Calculated properties

Mg3BeS2Se2 [#160]; PBEsol (remark: without LO-TO splitting); highest Γ-point phonon frequency: 597 cm⁻¹
CoSnSb [F-43m]; PET-OMat-S (machine-learned potential) (remark: without LO-TO splitting); highest Γ-point phonon frequency: 162 cm⁻¹
1T-titanium(IV) sulfide [#164]; r2SCAN+D3(BJ) (remark: without LO-TO splitting); highest Γ-point phonon frequency: 380 cm⁻¹
WRu4Al3 [#139]; r2SCAN (remark: without LO-TO splitting); highest Γ-point phonon frequency: 377 cm⁻¹
Sn3InO [Pm-3m], -1% biaxial strain in the (001) plane; PBEsol (remark: without LO-TO splitting); highest Γ-point phonon frequency: 97 cm⁻¹
chalcopyrite MgSnP2, uniaxially strained by +3.6% along [110]; r2SCAN+D3(BJ)-ATM (remark: without LO-TO splitting); highest Γ-point phonon frequency: 361 cm⁻¹
BaAu2P4 [#70], ε_biax = -1% in the (010) plane; HISS (remark: without LO-TO splitting); highest Γ-point phonon frequency: 494 cm⁻¹
chalcopyrite magnesium silicon arsenide, ε_biax = -3% in the (001) plane; r2SCAN (remark: without LO-TO splitting); highest Γ-point phonon frequency: 402 cm⁻¹